MACE-MPA-0+D3(BJ) (machine-learned potential) predicts that HfBaSb2O8 (C2/m) (biaxially strained by +1.5% in the (001) plane, cell otherwise fixed) has an E(ε) − E(0) of 3.082 meV/atom and a mean in-plane stress (negative in compression) of 1.833 GPa.
PET-OMAD-S+D3(BJ) (machine-learned potential) gives delafossite CuYO2 (R-3m) (biaxial ε∥ = +2%, (0001) plane) an E(ε) − E(0) of 7.300 meV/atom and a mean in-plane stress (negative in compression) of 3.839 GPa.
Vashishta (force field) predicts that 36H-SiC (P3m1) (+6.75% shear strain between [0001] and [11-20]) has an E(ε) − E(0) of 17.55 meV/atom and a shear stress σs of 7.889 GPa.
r2SCAN+D3(BJ)-ATM gives C2H6Hg (P21/c) (shear strain of +1.12% between the [001] and [010] directions) an E(ε) − E(0) of 0.064 meV/atom and a shear stress σs of 0.071 GPa.
PBEsol gives AgAuGa2Se4 (silver gold gallium selenide) (I-4) (under uniaxial strain of +0.75% in the [100] direction) an E(ε) − E(0) of 0.141 meV/atom and a uniaxial stress (tension positive) of 0.265 GPa.
PBEsol gives D019 SnTi3 (biaxial ε∥ = -1%, (0001) plane) an E(ε) − E(0) of 3.081 meV/atom and a mean in-plane stress (negative in compression) of -2.594 GPa.
PBEsol gives the Ru-Rh-Co compound RuRhCo6 (Pmm2) (biaxial ε∥ = +2%, (001) plane) (remark: doubtful) an E(ε) − E(0) of 11.97 meV/atom.
rev-vdW-DF2 predicts that stannous telluride (Pnma) (biaxial ε∥ = +1.6%, (100) plane) has an E(ε) − E(0) of 3.579 meV/atom and a mean in-plane stress (negative in compression) of 1.111 GPa.
PET-OMAD-S (machine-learned potential) predicts that the Pd-Ag-Cu-Sn compound PdAg2Cu3Sn6 (P3m1) (ε = +2% along [0001], all other strain components zero) has an E(ε) − E(0) of 3.171 meV/atom and a uniaxial stress (tension positive) of 2.469 GPa.
SevenNet-0 (machine-learned potential) predicts that the Cr-Ru-Rh compound CrRu2Rh6 (C2/m) (biaxially strained by +2.4% in the (001) plane, cell otherwise fixed) has an E(ε) − E(0) of 25.10 meV/atom and a mean in-plane stress (negative in compression) of 11.17 GPa.
MACE-MPA-0 (machine-learned potential) predicts that Ni4TiZrHfAs3P (Pm) (biaxial ε∥ = +1%, (001) plane) has an E(ε) − E(0) of 2.071 meV/atom and a mean in-plane stress (negative in compression) of 2.126 GPa.
PBEsol gives ordered Cd0.5Zn0.5S (P-4m2) (biaxially strained by +1.6% in the (110) plane, cell otherwise fixed) an E(ε) − E(0) of 4.503 meV/atom and a mean in-plane stress (negative in compression) of 2.253 GPa.
EAM (force field) predicts that the Ta-Pt-Ni compound TaPt2Ni (I4/mmm) (ε = +3% along [001], all other strain components zero) (remark: doubtful: it relaxed to a cell whose proportions differ from the given one's by over 8%) has an E(ε) − E(0) of 8.422 meV/atom and a uniaxial stress (tension positive) of 6.001 GPa.
PBEsol predicts that stannite Cu2CdSiTe4 (I-42m) (+2.4% biaxial strain in the (110) plane, other dimensions held) has an E(ε) − E(0) of 11.73 meV/atom and a mean in-plane stress (negative in compression) of 2.779 GPa.
MACE-MPA-0+D3(BJ) (machine-learned potential) predicts that Sn2Cd2PSb3 (C2) (biaxial ε∥ = -2.4%, (001) plane) has an E(ε) − E(0) of 4.774 meV/atom and a mean in-plane stress (negative in compression) of -0.970 GPa.
r2SCAN+D3(BJ) gives C5FeO5 (C2/c) (-2.4% biaxial strain in the (100) plane) an E(ε) − E(0) of 1.214 meV/atom and a mean in-plane stress (negative in compression) of -0.590 GPa.